Task: estimate the r2SCAN+rVV10 result for BaThN2 (P63/mmc).
Answer: density 8.49 g/cm³, energy above competing phases -112 meV/atom and cohesive energy 6.04 eV/atom